DFT results

| Compound | Symmetry | Method | Result |
|---|---|---|---|
| Cs₂CdSnTe₄ | I-42m | r²SCAN+rVV10 | theoretical smallest direct gap 1.60 eV; theoretical fundamental gap including spin–orbit effects 0.91 eV |
| Zr₂AuGe₂ | P4/mbm | r2SCAN | Fermi-level DOS projected onto Zr 4d orbitals (per eV per Zr atom) 0.64; Fermi-level DOS projected onto Au 5d orbitals (per eV per Au atom) 0.075; Fermi-level DOS projected onto Ge 4s orbitals (per eV per Ge atom) 0.006; Fermi-level DOS projected onto Ge 4p orbitals (per eV per Ge atom) 0.095 |
| Sr₅Se₄S | I4/mmm | r²SCAN+rVV10 | basal-plane hole effective mass 0.68 m0; hole effective mass along c 1.7 m0 |
| C₁₆H₁₈N₄O₄ | P-1 | r²SCAN+rVV10 | number of electrons in occupied 2p states per C atom 2.7; mean energy of the filled carbon 2p states measured from the valence band edge -4.82 eV; number of electrons in occupied 1s states per H atom 0.7; mean energy of the filled hydrogen 1s states measured from the valence band edge -5.28 eV; number of electrons in occupied 2p states per O atom 4.7; mean energy of the filled oxygen 2p states measured from the valence band edge -3.30 eV |
| Ag₆(PF₆)F₆ | R-3 | r2SCAN | formation energy -1.7 eV atom⁻¹ |
| ScV2Ru3 | P4/mmm | r2SCAN | DOS at the Fermi level 0.71 per eV per atom |
| VWIr₆ | P4/mmm | r2SCAN | mean atomic volume 14 A^3/atom |
| CsAg₂BrCl₂ | P2₁/m | HSE06 | theoretical band-gap energy 3.3 eV |
| C8H2Ag5N5O9 | P-1 | r²SCAN+rVV10 | mean atomic volume 12 A^3/atom |
| Ag₂HfF₆ | P4₂/mnm | r2SCAN | mean net atomic charge of Ag from Bader analysis 0.83 e; mean net atomic charge of Hf from Bader analysis 2.91 e; mean net atomic charge of F from Bader analysis -0.76 e |
| Fe₃Ru | P4/mmm | r2SCAN | site-projected magnetic moment of Ru 0.54 Bohr magnetons |
| Sc4NiRu2Zn | R-3m | r2SCAN | resistivity–mean free path product along the worst axis 12.7 ×10⁻¹⁶ Ω m² |
| HfWMn₂ | P4/mmm | r2SCAN | minimum tungsten–manganese bond distance d_min 2.58 angstrom; minimum hafnium–manganese bond distance d_min 2.71 angstrom |
| LaNiGe₂ | Cmcm | r2SCAN | abs(CQ) for Ni 6.55 MHz; Ni NQR frequency ν_NQR (highest line) 3.66 MHz |
| NaLiTlF₅ | C2/c | r2SCAN | mean net atomic charge of Na from Bader analysis 0.92 e; mean net atomic charge of Li from Bader analysis 0.91 e; mean net atomic charge of Tl from Bader analysis 1.94 e; mean net atomic charge of F from Bader analysis -0.75 e |
| Mg2Ga5 | C2/m | r2SCAN | Fermi-level DOS projected onto Ga 4s orbitals (per eV per Ga atom) 0.12; Fermi-level DOS projected onto Ga 4p orbitals (per eV per Ga atom) 0.28 |